Simulation summary

compound & space group & case & functional & result & experiment \\
\hline
La$_{2}$IrTa$_{3}$O$_{12}$ & P-31m & - & r2SCANh & theoretical density 7.98 g/cc; energy relative to competing phases 66 meV per atom & - \\
Cu$_{2}$Zn$_{2}$Ge$_{3}$I$_{12}$ & P-1 & - & r2SCAN+rVV10 & theoretical density 5.14 g/cc; energy relative to competing phases 10 meV per atom; crystal binding energy relative to isolated atoms 2.56 eV atom⁻¹ & - \\
Mg21Ti6O26 & Fm-3m & - & DFT (r2SCAN) & theoretical density 3.98 g/cc; energy relative to competing phases 49 meV per atom; crystal binding energy relative to isolated atoms 5.44 eV atom⁻¹ & - \\
Sr$_{7}$Sb$_{2}$O$_{12}$ & R32 & - & DFT (r2SCAN) & theoretical density 5.31 g/cc; energy relative to competing phases 2 meV per atom; crystal binding energy relative to isolated atoms 5.15 eV atom⁻¹ & - \\
HfTa$_{3}$Ir$_{4}$Ge$_{4}$ & P-43m & spin-restricted & DFT (r2SCAN) & theoretical density 13.59 g/cc; crystal binding energy relative to isolated atoms 6.89 eV atom⁻¹; total density of states (TDOS) at E$_{F}$ 0.678 per eV per atom & - \\
NbNiPt2 & I4/mmm & - & r2SCAN+rVV10 & theoretical density 15.63 g/cc; energy relative to competing phases 21 meV per atom; crystal binding energy relative to isolated atoms 6.61 eV atom⁻¹; total density of states (TDOS) at E$_{F}$ 0.43 per eV per atom & - \\
InGa$_{14}$Sb$_{3}$As$_{12}$ & I-4 & - & r2SCAN+rVV10 & theoretical density 5.44 g/cc; energy relative to competing phases 20 meV per atom; crystal binding energy relative to isolated atoms 3.38 eV atom⁻¹ & - \\
Ag$_{8}$In$_{8}$SbTe$_{7}$S$_{7}$I & P1 & - & HSEsol & theoretical density 5.68 g/cc; energy relative to competing phases 52 meV per atom & - \\
Ta$_{4}$Sb$_{7}$Se$_{17}$ & P3 & - & r2SCAN+D4 & theoretical density 6.66 g/cc; total density of states (TDOS) at E$_{F}$ 0.506 per eV per atom & - \\
Ta$_{3}$Mo$_{3}$N$_{4}$ & P4mm & - & DFT (r2SCAN) & theoretical density 12.72 g/cc; energy relative to competing phases 62 meV per atom; crystal binding energy relative to isolated atoms 6.85 eV atom⁻¹; total density of states (TDOS) at E$_{F}$ 0.30 per eV per atom & - \\
ZnPd$_{3}$O$_{6}$ & Cmmm & - & DFT (r2SCAN) & theoretical density 7.28 g/cc; energy relative to competing phases -37 meV per atom; crystal binding energy relative to isolated atoms 3.85 eV atom⁻¹ & - \\
Na$_{2}$LiCaCuMo$_{3}$O$_{12}$ & Ibca & - & DFT (r2SCAN) & theoretical density 4.11 g/cc; energy relative to competing phases 59 meV per atom; crystal binding energy relative to isolated atoms 5.23 eV atom⁻¹ & - \\
AgMg$_{3}$Pd(PO$_{4}$)$_{3}$ & C2/c & - & r2SCAN+rVV10 & theoretical density 4.29 g/cc; energy relative to competing phases 4 meV per atom; crystal binding energy relative to isolated atoms 5.30 eV atom⁻¹ & - \\
Ta$_{2}$NbSb$_{5}$O$_{16}$ & P-1 & - & DFT (r2SCAN) & theoretical density 6.75 g/cc; energy relative to competing phases 6 meV per atom; crystal binding energy relative to isolated atoms 5.48 eV atom⁻¹ & - \\
GaNbO$_{4}$ & C2/m & - & DFT (r2SCAN) & theoretical density 5.04 g/cc; energy relative to competing phases -11 meV per atom; crystal binding energy relative to isolated atoms 6.00 eV atom⁻¹ & - \\
Nd$_{2}$Cu$_{2}$O$_{5}$ & Pbam & - & DFT (r2SCAN) & theoretical density 7.66 g/cc; energy relative to competing phases 31 meV per atom & - \\
AcGe$_{2}$ & P6/mmm & - & r2SCAN+rVV10 & theoretical density 7.92 g/cc; energy relative to competing phases 46 meV per atom; crystal binding energy relative to isolated atoms 4.68 eV atom⁻¹; total density of states (TDOS) at E$_{F}$ 0.58 per eV per atom & - \\
PtTi$_{5}$O$_{12}$ & P2$_{1}$2$_{1}$2 & - & DFT (r2SCAN) & theoretical density 5.59 g/cc; energy relative to competing phases 23 meV per atom; crystal binding energy relative to isolated atoms 6.36 eV atom⁻¹ & - \\
Y$_{2}$O$_{3}$ & Pbcn & - & DFT (r2SCAN) & theoretical density 5.32 g/cc; crystal binding energy relative to isolated atoms 7.16 eV atom⁻¹ & Y2O3 (Ia-3): cohesive energy 7.257 eV per atom (heats of formation); Y2O3 (cubic, Ia-3): density 5 g/cm³ (theoretical density, X-ray and pycnometer) \\
Sc$_{3}$NiSi$_{3}$ & C2/m & - & DFT (r2SCAN) & theoretical density 3.96 g/cc; energy relative to competing phases -1 meV per atom; crystal binding energy relative to isolated atoms 5.27 eV atom⁻¹; total density of states (TDOS) at E$_{F}$ 0.47 per eV per atom & - \\
Cs$_{2}$Te & Pnma & - & r2SCAN+rVV10 & theoretical density 4.48 g/cc; energy relative to competing phases -163 meV per atom; crystal binding energy relative to isolated atoms 2.61 eV atom⁻¹ & density 4.3 g/cm³ (pycnometric) \\
rock-salt PbSe & - & - & vdW-DF3-opt2 & theoretical density 8.16 g/cc; energy relative to competing phases -306 meV per atom & density 8.1 g/cm³ (clausthalite, 288 K) \\
CsIr$_{4}$Al$_{3}$Ge & P4/nmm & - & r2SCAN+rVV10 & theoretical density 10.95 g/cc; crystal binding energy relative to isolated atoms 5.91 eV atom⁻¹; total density of states (TDOS) at E$_{F}$ 0.277 per eV per atom & - \\
BaIr$_{3}$O$_{6}$ & Cmcm & - & DFT (r2SCAN) & theoretical density 8.81 g/cc; energy relative to competing phases 110 meV per atom; crystal binding energy relative to isolated atoms 5.28 eV atom⁻¹; total density of states (TDOS) at E$_{F}$ 0.35 per eV per atom & - \\